Computed values

Calculations on a Si dangling bond (backed by three O) with added F near the interface of SiO2 on Si(001) under 1.5% biaxial tension (3.6 Å into the amorphous SiO2 from interface 2) with HSE06 (remark: one site in one model; shallow levels aren't counted; a lower structure may be missing) yield a stable charge across the gap of Si of 0.00 e. Calculations on V_O defect in the interface region of Si2N2O on Si(001) (2.3 Å into the amorphous Si2N2O from interface 1, at a site bonded to 2 Si) with HSE06 (remark: one site in one model; shallow levels aren't counted) yield a stable charge across the gap of Si of 0.00 e. Calculations on an O vacancy near the interface of Hf0.5Zr0.5O2/SiO2 on Si(001) (1.6 Å into the amorphous SiO2 from interface 2, the first interface of SiO2 with Hf0.5Zr0.5O2, at a site bonded to 2 Si) with HSE06 (remark: one site in one model; shallow levels aren't counted) yield a stable charge across the gap of Si of 0.00 e. Calculations on P on Si's site with added H near the interface of HfO2/SiO2 on Si(001) (2.1 Å into the Si from interface 1, the upper (001) face of Si against SiO2) with r2SCAN (remark: one site in one model; shallow levels aren't counted; includes a wider rearrangement of the stack) yield a stable charge across the gap of Si of 0.00 e.